Calculated properties

r²SCAN run on a-In–Ga–Zn–O with cation ratio In:Ga:Zn = 5:1:3, Ga atom (neighbours O at 1.82, 1.83, 1.83 and 1.89 Å; nearest metal In at 3.00 Å), defect-free, quenched sample 3 (remark: not checked against measurements; a learned potential made the glass) finished: initial-state ΔBE(Ga 1s) vs. the Ga mean in the defect-free film = -0.28 eV
transition-state theory on ωB97M-V//r2SCAN+rVV10 run on model native oxide of W: a-WO3, 4.1 OH nm⁻², reaction OH* + AcOH → OAc* + H2O (AcOH = acetic acid), 1.46 nm² cell, gas at 10 Pa (remark: r2SCAN+rVV10 missed its lab check on sticking probabilities; from a constrained structure, not a true saddle; one patch of a glass that a learned potential made; with estimated vibrations) finished: log10 of net reaction events per site per second at 150 °C, disregarding competing reactions = -2.5, log10 of net reaction events per site per second at 250 °C, disregarding competing reactions = -2.0, log10 of net reaction events per site per second at 350 °C, disregarding competing reactions = -1.5, log10 of net reaction events per site per second at 450 °C, disregarding competing reactions = -1.2
harmonic transition-state theory on optB88-vdW//rev-vdW-DF2 run on (CH3)2NNH2(ads) → CH3N(CH2)NH2(ads) + H(ads) on the W(110) surface (remark: the same calculation in rev-vdW-DF2 missed its lab check on barriers) finished: log10 of the rate constant of the forward reaction in s⁻¹ at 200 °C = 7.8, log10 of the rate constant of the forward reaction in s⁻¹ at 300 °C = 8.6, log10 of the rate constant of the forward reaction in s⁻¹ at 400 °C = 9.2, base-10 logarithm of the per-site reverse rate constant in s⁻¹ at 300 °C and unit coverages = 1.3, log10 of the reactive sticking coefficient at 300 °C = 0.0
r2SCAN+rVV10 run on T-phase (P4mm) PbTiO3 (001) layer between two grounded Pd (001) contacts, 17 cation planes thick, ending in TiO2, fcc Pd strained to fit the film, abrupt single-domain model, planes counted from the interface that the polarization points away from (remark: not checked against measurements) finished: mean net Bader charge on the cations of cation layer 13 = 2.30 e, mean net Bader charge on the cations of cation layer 14 = 1.43 e, mean net Bader charge on the cations of cation layer 15 = 2.30 e, mean net Bader charge on the cations of cation layer 16 = 1.43 e, mean net Bader charge on the cations of cation layer 17 = 2.10 e
ωB97M-V//ωB97X-D3(BJ) run on gaseous Ni(MeCp)F, name: fluoro(methylcyclopentadienyl)nickel finished: spin degeneracy of the electronic ground state = 3
r2SCAN ΔSCF on r2SCAN+rVV10 geometries run on AlN(0001) surface with 3/4 of the topmost Al atoms terminated by NH2 and the remaining 1/4 by NH3, C atom (bonded to H, O and 2 C) of intact adsorbed AlMe2(OiPr), coverage 1.00 per nm² (remark: not checked against measurements; the slab has an unscreened polarization field) finished: ΔBE(C 1s) vs. C bonded to H, O and 2 C in AlMe2(OiPr)(g) = -1.54 eV, initial-state part of the C 1s shift (relative to C bonded to H, O and 2 C in gaseous AlMe2(OiPr)) = -0.60 eV, final-state (screening) part of the C 1s shift (relative to C bonded to H, O and 2 C in gaseous AlMe2(OiPr)) = -0.94 eV
r2SCAN ΔSCF on HSE06 geometries run on layer of (001)-oriented m-HfO2 with an amorphous SiO2 underlayer, Si atom (bonded to 4 O at 1.58 to 1.81 Å; 2.2 Å from the defect's centre; 4.0 Å into the amorphous SiO2 from the interface) at an O vacancy (charge +2; 3.5 Å into the amorphous SiO2 from the interface) in a stack (remark: atoms' shifts narrowly missed their lab check; one small model of the interface; includes a wider rearrangement of the stack; atoms move off their sites; the frozen core made Si's shifts 12% too large in test molecules; not converged with the cell's size) finished: Si 2p core-level shift (CLS) referenced to the same atom in the defect-free cell = 2.01 eV
HISS + transition-state theory with a kT/h prefactor run on a regular O atom near the interface of amorphous HfO2 on amorphous In3GaZn2O8, 3.4 Å into the amorphous HfO2 from interface 1, total charge +1, reaction: among the atoms of O-H, a step that breaks O-H and forms Zn-O and O-H (remark: one path at one site in one model; a more direct path may be much lower; not checked against measurements) finished: log10(kf/s⁻¹) with zero-point energy correction at 125 °C = -5.2, log10(kf/s⁻¹) with zero-point energy correction at 400 °C = 2.4, zero-point-corrected log10 of the reverse reaction rate in s⁻¹ at 125 °C = -5.1, zero-point-corrected log10 of the reverse reaction rate in s⁻¹ at 400 °C = 2.5
scalar-relativistic r2SCAN run on an isolated pair of neutral Nb and La atoms, lowest electronic state found, relative to the separate atoms (remark: not checked against measurements; r2SCAN's free La atom has a configuration that isn't the lowest in CCSD(T)) finished: V(r = 1.1 Å) = 167.7 eV, V(r = 1.2 Å) = 109.3 eV, V(r = 1.3 Å) = 70.38 eV, V(r = 1.4 Å) = 44.11 eV, V(r = 1.5 Å) = 26.63 eV, V(r = 1.6 Å) = 15.20 eV
ωB97M-V/C-PCM//B3LYP-D4 run on the aqueous cleavage of the Ge-Si bond of Ge(OH)2F-SiH3 (a cluster model of SiGe) by HF2⁻, 3 further explicit waters, etchant at 1 mol/L, associative path (remark: this method missed its lab check) finished: reactant-complex free energy at 25 °C, referenced to the free reactants = 11.8 kJ/mol, ΔG‡(TS1) vs. separated reactants (Ge–F formation + H transfer, 25 °C) = 26.3 kJ/mol, ΔG(INT1, adduct) at 25 °C relative to separated reactants = 1.9 kJ/mol, relative Gibbs energy of TS2 (Ge-F formation and H transfer, 25 °C, separated reactants = 0) = 54.0 kJ/mol, G(INT2, adduct) − G(separated reactants) at 25 °C = 19.0 kJ/mol, ΔG‡ for Ge-Si bond cleavage via TS3 measured from the separated reactants at 25 °C = 145.3 kJ/mol
r2SCAN+rVV10 run on ZrF4(100) in the β phase, reaction Zr* + 4 F* + 4 Hhfac(g) → Zr vacancy + Zr(hfac)4(g) + 4 HF(g) at a top Zr atom (originally bonded to 6 F), 1.54 nm² cell (remark: this method missed its lab check on which materials etch) finished: overall energy of reaction per atom etched = 2.84 eV
rev-vdW-DF2//r2SCAN+rVV10 run on amorphous TiO2 slab with a surface OH density of 4.1 nm⁻² after a single ligand exchange between Ru(EtCp)2 and O-H* giving O-Ru(EtCp)* and HEtCp, reaction Ru(EtCp)* + H2 → RuH* + EtCpH, 1.46 nm² cell (remark: not checked against measurements; one patch of a glass that a learned potential made; other bonds change too) finished: energy change of reaction from isolated reactants to adsorbed products = -0.15 eV, reaction energy to the fully separated products, referenced to the separated reactants = 2.13 eV, energy required to desorb the gaseous product = 2.29 eV
LC-ωPBE-D3(BJ)/SMD//B3LYP-D4 run on the aqueous cleavage of the B-O bond of [B(OH)F2-OSiH3]⁻ (a cluster model of borosilicate glass) by HF2⁻, 3 further explicit waters, etchant at 1 mol/L, dissociative path (remark: this method missed its lab check; in ωB97M-V/SMD it lies below a neighboring minimum, so is no barrier from that side; continuum solvation is poor at so high a charge) finished: Gibbs energy of the first transition state relative to the separated reactants (B-O breaks and H transfer, 25 °C) = 95.4 kJ/mol
HSE06 run on shandite-type Pd3Pb2Se2, r2SCAN structure finished: areal ballistic conductance for transport normal to the (0001) plane = 0.150 ×10¹⁵ S/m², areal ballistic conductance for transport normal to the (10-10) plane = 0.164 ×10¹⁵ S/m², areal ballistic conductance for transport normal to the (11-20) plane = 0.163 ×10¹⁵ S/m², areal ballistic conductance for transport normal to the (10-11) plane = 0.161 ×10¹⁵ S/m²
r2SCAN+rVV10 run on polar orthorhombic (Pca21) Hf0.5Zr0.5O2 with Gd on 6.25% of the cation sites and compensating vacancies on 1.56% of the O sites, stress-free, one quasi-random Hf15Zr15Gd2O63 cell, single domain, axis 1 the long one and 3 along the polarization as counted from fluorite (remark: not checked against measurements) finished: elastic stiffness C11 = 371 GPa, elastic stiffness C22 = 380 GPa, elastic stiffness C33 = 373 GPa, elastic stiffness C23 = 124 GPa, elastic stiffness C13 = 115 GPa, elastic stiffness C12 = 148 GPa
LAK on r2SCAN geometries run on a-In–Ga–Zn–O with cation ratio In:Ga:Zn = 2:1:1, O atom (bonded to 2 In and 1 Ga; to 2 In, 1 Ga and 1 Zn without the defect; 1.36 Å from the defect) at interstitial H (charge -1; as a hydroxyl; nearest metals Zn at 2.1 Å, Zn at 2.3 Å, Ga at 2.3 Å, In at 2.7 Å and In at 3.0 Å) (remark: such values missed their lab check; a learned potential made the glass; it may ionize in a larger cell; metals trap two of the electrons, and in HSE06 such forms are almost never as stable as charge +1) finished: ¹⁷O quadrupolar coupling constant C_Q = -2.19 MHz
r2SCAN+rVV10 run on perovskite LaLuO3, (001) film at -2% biaxial strain, space group P21/m (remark: not checked against measurements) finished: total-energy difference (strained minus stress-free cell) = 52.6 meV per formula unit, average in-plane stress (tensile positive) = -5.9 GPa
HSE06 ΔSCF on r2SCAN geometries run on Ga2O3 in the amorphous state, Ga atom (with a share of the trapped electrons; neighbours O at 1.88, 1.98 and 2.04 Å; nearest metal Ga at 2.63 Å; 1.52 Å from the defect) at an O vacancy (charge 0; the missing O was bonded to 3 Ga; nearest metals Ga at 1.5 Å, Ga at 1.6 Å, Ga at 2.5 Å, Ga at 3.3 Å and Ga at 3.3 Å) (remark: not checked against measurements; a learned potential made the glass) finished: ΔBE(Ga 2p) relative to the Ga mean in the defect-free film = -0.44 eV
rev-vdW-DF2 run on reaction Ni(iPr-amd)* → Ni* + iPr-amd* on Al/Ni-terminated NiAl(110), iPr-amd: N,N'-diisopropylacetamidinate (remark: this method missed its lab check) finished: activation barrier relative to the adsorbed reactant = 0.93 eV
PBE0-D3(BJ) run on the gas-phase reaction InHF2 → InHF + F (remark: not checked against measurements) finished: BDE at 298 K = 450.2 kJ/mol, entropy of reaction at 298 K and 1 bar = 136 J/(mol K)
HSE06 on r2SCAN geometries run on a-In–Ga–Zn–O with cation ratio In:Ga:Zn = 3:1:1, O atom (bonded to 4 In; 3.97 Å from the defect) at interstitial H (charge -1; as a hydroxyl; nearest metals In at 2.5 Å, Zn at 2.7 Å, In at 2.7 Å, In at 2.8 Å and In at 3.1 Å) (remark: such values missed their lab check; a learned potential made the glass; it may ionize in a larger cell; metals trap two of the electrons, and in HSE06 such forms are almost never as stable as charge +1; includes a lasting rearrangement of the glass) finished: ¹⁷O quadrupolar coupling constant C_Q = 3.60 MHz
ωB97M-V/C-PCM//B3LYP-D4 with no outer waters run on the aqueous equilibrium [In(H2O)6]³⁺ + H2PO2⁻ ⇌ [In(H2PO2)(H2O)5]²⁺ + H2O, ligand, in any protonation state: hypophosphite (remark: the same calculation in ωB97M-V/SMD missed its lab check) finished: log stability constant (log₁₀ K) at 25 °C = 19.4
binary-encounter-Bethe (BEB) theory on Hartree-Fock orbitals with an ωB97M-V threshold run on gaseous AcOtBu, name: tert-butyl acetate (remark: not checked against measurements) finished: electron energy at the peak of the ionisation cross section = 84 eV
r2SCAN+rVV10 run on freestanding (010)-oriented HfO2 thin film 6 cation layers thick, cut from the ferroelectric orthorhombic Pca2_1 phase, polar axis c, with 1 HCl taken up on each face per 26 Å² cell (remark: not checked against measurements) finished: surface relaxation of the metal-layer spacing d_1,2 compared with the bulk crystal (first layer outermost, mean of both surfaces) = -1.6 %, surface relaxation of the metal-layer spacing d_2,3 compared with the bulk crystal (first layer outermost, mean of both surfaces) = 0.1 %, surface relaxation of the metal-layer spacing d_3,4 compared with the bulk crystal (first layer outermost, mean of both surfaces) = -0.5 %
r2SCAN+rVV10 run on substoichiometric polar Pca2_1 HfO2 with uncompensated oxygen vacancies occupying 6.25% of the O sublattice, stress-free, Hf32O60 cell, uniform polarization reversal with the polar and spacer layers swapping roles (remark: this method missed its lab check; real films switch at far lower fields) finished: forward-switching intrinsic Ec, from the steepest gradient of the energy–polarization path = 18.2 MV/cm, intrinsic switching field from the maximum slope of the energy path, backward = 11.9 MV/cm
r2SCAN+rVV10 run on polar orthorhombic (Pca21) HfO2 with Sr on 3.12% of the cation sites and compensating vacancies on 1.56% of the O sites, clamped to the polar phase's (111) plane at 0% biaxial strain, in its own lowest orientation, one quasi-random Hf31SrO63 cell finished: mean qB(Sr) = 1.59 e, mean qB(Hf) = 2.73 e, mean qB(O) = -1.37 e
B2GP-PLYP-D3(BJ)//ωB97X-D3(BJ) run on gas-phase dissociative electron attachment e⁻ + Ti(NMe2)3 → Ti(NMe2)2 + NMe2⁻ (remark: not checked against measurements) finished: thermochemical threshold Eth(0 K) = 3.20 eV
transition-state theory on rev-vdW-DF2//r2SCAN+rVV10 run on amorphous Si3N4 with 4.3 NH2 and 4.3 NH per 100 Å² of surface, bis(ethylcyclopentadienyl)ruthenium adsorbed on a full inhibitor layer of benzoic acid (bound by PhCOOH + NH2* → C7H5O2* + NH3; 4.3 per nm²), 1.16 nm² cell (remark: not checked against measurements; one patch of a glass that a learned potential made; the slab has a lower form; with estimated vibrations) finished: common logarithm of k_des in s⁻¹ for the molecularly adsorbed species leaving intact at 150 °C = 12.0
RPBE//rev-vdW-DF2 run on the reaction BH3* → BH2* + H* on Rh(111) precovered with 7.0 Cl per nm², 1.01 nm² cell (remark: not checked against measurements) finished: reaction energy with each species adsorbed separately = -0.28 eV
PBE0-D3(BJ)//ωB97X-D3(BJ) run on gas-phase reaction e + SiF3(SH) → SH⁺ + SiF3 + 2e (remark: not checked against measurements) finished: thermochemical threshold Eth(0 K) = 14.38 eV
rev-vdW-DF2 run on CH3C(O)CHC(CH2)O on Si-terminated MnP-type RhSi(011), axes b < a < c finished: Bader charge on the adsorbate (net) = -1.68 e, Δφ on adsorption at 1.58 nm² per adsorbate = -0.35 eV, largest harmonic frequency of the adsorbed species = 3074 cm^-1
RPBE + transition-state theory with r2SCAN vibrations run on ScSi (scandium monosilicide) [No. 63], 0.2 at.% excess Si (remark: the same calculation in r2SCAN missed its lab check on diffusion in compounds; a lower path may exist) finished: Ea(Df.u., ∥ a, 300 °C) for net transport of whole formula units, non-tracer = 2.71 eV, lg(D∥a/(cm²/s)) for net, non-tracer transport of complete formula units, T = 100 °C = -39.8, lg(D∥a/(cm²/s)) for net, non-tracer transport of complete formula units, T = 300 °C = -27.1, lg(D∥a/(cm²/s)) for net, non-tracer transport of complete formula units, T = 400 °C = -23.5